First-principles data

Within r²SCAN, tetragonal Ge$_{2}$HfO$_{8}$Zr (space group #82) (uniaxial strain ε = -4.5% along [001]) is found to have a calculated smallest direct gap of 4.612 eV.

rhombohedral Hf$_{2}$MgO$_{6}$Zn (space group #146) was studied in MACE-MPA-0 (machine-learned potential), where its E$_{f}$ equals -3.05 eV atom⁻¹.